First-principles data

Task: estimate the RPBE//rev-vdW-DF2 result for CH3F adsorbate on NiSi2(111), Si-terminated (remark: the same calculation in rev-vdW-DF2 missed its lab check).
Answer: ΔE_ads (negative for stable adsorption) 0.06 eV and E_form (ref. CH4(g), HF(g), H2(g)) 1.27 eV

Q: What does r²SCAN give for an O atom (bonded to 3 Ga at 1.82 to 1.95 Å) (the higher in coupling of 2 such) in amorphous Ga-Zn-O with Ga:Zn = 5:1 (quenched sample no. 1, free of defects) (remark: such values missed their lab check; a learned potential made the glass)?
A: The oxygen-17 quadrupolar coupling C_Q is 5.84 MHz and the asymmetry parameter η of the electric field gradient tensor is 0.55.

Q: What does r²SCAN on r²SCAN+rVV10 geometries give for a surface O atom (bonded to 2 Al; accepting an H bond from N; 2.4 Å below the adsorbate-free surface's top heavy atom) beside reacted Mo(NMe2)4 (turned into C8H25MoN4 (with H from the slab, on O)) on a-Al2O3 functionalized with OH at 7.2 groups/nm² (adsorption density 0.90 nm⁻²) (remark: one small patch, and a learned potential made the glass; the surface is metastable, as it has a lower form; other products may be lower)?
A: The ground-state Bader charge of O is -1.62 e and the q_Bader(O) with the core hole (hole charge included) is -0.92 e.

Q: What does r²SCAN+SOC + Boltzmann transport with a constant mean free path give for As7K2Ni12 (P-6) (r2SCAN-optimized geometry) (remark: not checked against measurements)?
A: The transverse orbital magnetoresistance Δρ/ρ at Bλ = 100 T nm (averaged over three axes) is 2.7 %, the transverse orbital magnetoresistance Δρ/ρ at Bλ = 1000 T nm (averaged over three axes) is 78 %, the orbital Δρ_∥/ρ_0 averaged over three axes at Bℓ = 100 T·nm is 1.4 % and the orbital Δρ_∥/ρ_0 averaged over three axes at Bℓ = 1000 T·nm is 27 %.

Task: estimate the r²SCAN result for O_i in aluminum nitride (net charge: +1, unpaired electrons: 1).
Answer: smallest eigenvalue of the on-site force-constant matrix of O 3.6 eV/Å², O self-force constant in the principal direction of intermediate stiffness 21.8 eV/Å² and on-site IFC of O (stiffest axis) 40.6 eV/Å²

Task: estimate the r²SCAN-D4/SMD//B3LYP-D4 result for the rupture of the Si–F bond in Si(OH)3-F by hydrolysis in aqueous medium with H3PO4 as promoter (3 extra explicit H2O, [etchant] = 1 M, associative pathway) (remark: this method missed its lab check).
Answer: Gibbs energy of activation at 25 °C taken as the largest increase from the reactants or any preceding minimum 65.6 kJ mol⁻¹ and log10 of the Eyring rate constant per bond (s⁻¹) at 25 °C and 1 M etchant 1.3

Q: What does r²SCAN on HSE06 geometries give for Sb on Si's site next to interstitial C in diamond cubic Si (Fd-3m) (charge +2, spin 1/2, about Cs symmetry, nucleus: Si with 1 C at 1.82 Å, 2 Si at 2.33 Å and 1 Sb at 2.68 Å, 1.82 Å from the atom with the most spin) (remark: the isotropic part lacks core polarization)?
A: The ²⁹Si isotropic hyperfine coupling constant is 32.6 MHz and the ²⁹Si anisotropic hyperfine parameter b (with A∥ = a + 2b) is -0.47 MHz.

Task: estimate the HSE06-D3(BJ)//r²SCAN+rVV10 result for methylsilane adsorbed on amorphous SiO2 with 4.1 OH per 100 Å² of surface (1.45 nm² surface unit cell) (remark: not checked against measurements; one patch of a glass that a learned potential made; the slab has a lower form).
Answer: non-dissociative adsorption energy (negative if bound) -0.60 eV

Task: estimate the HSE06 result for V_O with added N near the a-SiO2/a-InGaZnO4 interface (within non-crystalline InGaZnO4, 3.3 Å from interface no. 1) (remark: one site in one model; the glass itself may hold the carrier; the passivant doesn't stay bonded at the defect; includes a wider rearrangement of the stack; an unsure charge correction; its depth differs with its charge; this method missed its lab check).
Answer: +4/+1 trap level above the valence band edge of amorphous InGaZnO4 2.09 eV

Q: What does rev-vdW-DF2 give for the ring-opening step cyclo[C(CHC)CCCHCHCH]* -> CCHCHCHC(C)CHC* on the Ru(10-11) surface (remark: not checked against measurements)?
A: The reaction energy E_rxn, non-interacting separate adsorbates is -0.38 eV.

Q: What does r²SCAN give for an In atom (bonded to 5 O; 2.72 Å from the defect) at interstitial H (charge +1; as a hydroxyl; nearest metals In at 2.7 Å, In at 2.8 Å, Zn at 2.9 Å, In at 3.2 Å and In at 3.6 Å) in InGaZnO4 (amorphous, low density, 4.75 g/cm³) (remark: not checked against measurements; a learned potential made the glass; includes a lasting rearrangement of the glass; without the cell's charged background, about 0.2 eV higher per unit of positive charge; with the core hole its sign may differ)?
A: The In 1s XPS binding energy shift (initial-state approximation) referenced to the mean of all In sites in the defect-free film is 0.17 eV and the change in the atom's initial-state In 1s binding energy on introducing the defect is 0.43 eV.

Task: estimate the non-spin-polarized r²SCAN+rVV10//rev-vdW-DF2 result for MoCl5* decomposition to MoCl4* + Cl* on Mo5Si3(110) (remark: the same calculation in rev-vdW-DF2 missed its lab check; these minima needn't be the lowest).
Answer: forward activation energy from the local minimum immediately preceding the transition state 0.133 eV and E_a,rev from the local minimum directly following the TS 0.307 eV

Q: What does HISS give for V_O near the SiO2/GaN interface on the polar faces of GaN (2.5 Å deep in a-SiO2 on Ga-face GaN (0001), interface 1, 2 Si neighbours) (remark: one site in one model; a metastable level in HSE06; a lower state of another sort isn't counted; the defect moves or rebonds away from this site; a charge may be bound only by the small cell; the same calculation in HSE06 missed its lab check)?
A: The ε(+2/+1) − E_VBM, GaN is 2.94 eV.

Q: What does r²SCAN+rVV10 give for an unsupported (100) nanosheet comprising 5 cationic layers of antipolar Pbca-Hf0.5Zr0.5O2 (hkl relative to a 10.0 Å × 5.2 Å × 5.1 Å cell, alternating Hf and Zr cation planes, unpassivated) (remark: not checked against measurements)?
A: The vertical distance from cation layer 1 to cation layer 2, counted from the face where the vacuum level is higher is 2.685 Å, the vertical distance from cation layer 2 to cation layer 3, counted from the face where the vacuum level is higher is 2.290 Å, the vertical distance from cation layer 3 to cation layer 4, counted from the face where the vacuum level is higher is 2.703 Å and the vertical distance from cation layer 4 to cation layer 5, counted from the face where the vacuum level is higher is 2.262 Å.

Task: estimate the r²SCAN ΔSCF on r²SCAN+rVV10 geometries result for an N atom (bonded to N, and to Ru of the surface) of intact adsorbed N2O on pristine RuAl (110) facet (adsorption density 1.00 nm⁻²) (remark: not checked against measurements; at best metastable, as a reacted form is lower).
Answer: change in N 1s binding energy from that of N bonded to N in N2O vapour, after adding the surface's pre-adsorption work function -6.13 eV, N 1s BE shift due to initial-state effects (reference: N attached to one N in an isolated N2O molecule, after addition of the work function of the surface without adsorbate) -0.61 eV and N 1s final-state shift with respect to N bound to N in gas-phase N2O after addition of the adsorbate-free substrate's work function -5.52 eV

Q: What does PBE0-D3(BJ) give for gaseous Zr(nPr)Cl3?
A: The permanent electric dipole moment is 2.93 D, the E_HOMO is -7.80 eV, the calculated energy difference between the LUMO and the HOMO is 5.61 eV, the E_ZPVE is 251.0 kJ mol⁻¹, the standard molar entropy at 298 K is 450 J/(mol K) and the strongest IR band position (harmonic) is 406 cm⁻¹.

Q: What does r²SCAN ΔSCF give for O_As in gallium arsenide (charge +1, atom: As with 4 Ga at 2.39 to 2.48 Å, 4.5 Å from the defect) (remark: such values missed their lab check; one k-point can split like atoms by about 0.3 eV)?
A: The As 3d BE shift vs. pristine crystal is 0.37 eV, the initial-state contribution to the As 3d core-level shift relative to the perfect crystal is 0.38 eV and the final-state term of the As 3d CLS (referenced to the defect-free bulk) is -0.01 eV.

Q: What does RPBE//rev-vdW-DF2 give for CH3C(CH3)OH(ads) on Co(0001) (remark: the same calculation in rev-vdW-DF2 missed its lab check)?
A: The E_form (ref. CH4(g), H2O(g), H2(g)) is 3.83 eV.

Q: What does r²SCAN give for GaN (P63mc) with Cd on 2.78% of the Ga sites (1.2×10²¹ cm⁻³) (periodic array of neutral dopants, at the undoped r2SCAN lattice, no spin-orbit coupling) (remark: not checked against measurements; its carriers are neither clearly free nor bound; the valence band edge is ill-defined)?
A: The dopant-induced shift ΔE of the lowest-lying sublevel of the minority-spin valence-band edge is -0.182 eV, the spectral weight of the lowest sublevel of the split VB edge for minority spin is 45 %, the doping-induced shift of the second-lowest level of the split valence band edge (minority spin) is 0.296 eV and the host VBM character of the second-lowest VBM-derived minority-spin level is 51 %.

Task: estimate the HSE06 result for hydrogen interstitial near the heterointerface of an amorphous Al2O3 film on amorphous InGaZnO4 (depth of 4.5 Å in amorphous InGaZnO4 from interface 1, 1 O neighbor(s) in charge state +1, 1 Ga neighbor(s) in charge state -1) (remark: one site in one model; the H stays a proton, with its electrons on the stack's own atoms).
Answer: net spin moment of the cell at charge 0 1 Bohr magnetons, shortest bond length of the H atom, to O, charge state 0 0.976 Å, net atomic charge on the H atom from IAO population analysis, charge state 0 0.32 e and largest Hirshfeld atomic magnetic moment, on Ga, in charge state 0 0.35 Bohr magnetons

Q: What does harmonic transition-state theory on rev-vdW-DF2 give for H loss from adsorbed Mo(NH2)I3 to give Mo(NH)I3* and H* on β-Mo2N(001) with Mo/N termination (remark: this method missed its lab check on barriers; the program warned about an electronic state)?
A: The log10 of the reverse reaction rate per site in s⁻¹ at unit coverages and 300 °C is 1.9.

Task: estimate the rev-vdW-DF2 result for HCl* → Cl* + H* on Cl-precovered Mo(110) (8.9 Cl atoms/nm²) (1.12 nm² surface supercell) (remark: this method missed its lab check on clean surfaces' barriers; the barrier may be too high, as the path starts above the reactants' lowest state; the layer rearranges into a higher form than its reference, and a lower one may exist).
Answer: activation energy (E_a) relative to the adsorbed reactant state 0.75 eV and E_TS − E(gas-phase reactant) 0.56 eV

Task: estimate the PBEsol result for perovskite-type CaTiO3 in which lanthanum replaces 1 of the calcium atoms and aluminum replaces 1 of the titanium atoms in 8 formula units (one quasirandom arrangement, vanishing stress tensor, sp. gr. P1, pseudocubic directions labeled so that a ≤ b ≤ c) (remark: the same calculation in r2SCAN+rVV10 missed its lab check; the cell is polar, so this may be a frozen ferroelectric's response).
Answer: wavenumber of the soft transverse optical phonon polarised along a 45 cm⁻¹, soft-mode wavenumber along b 45 cm⁻¹, c-axis soft-mode frequency 90 cm⁻¹, soft-mode fraction of the ionic dielectric constant along a 0.10, ratio of the soft-mode dielectric strength to the ionic permittivity along b 0.70 and soft-mode fraction of the ionic dielectric constant along c 0.21

Task: estimate the CCSD(T)//ωB97X-D3(BJ) result for the gas-phase dissociative electron attachment e⁻ + SiH3(nPr) → SiH3⁻ + nPr (remark: not checked against measurements).
Answer: thermodynamic threshold (T = 0 K) 2.22 eV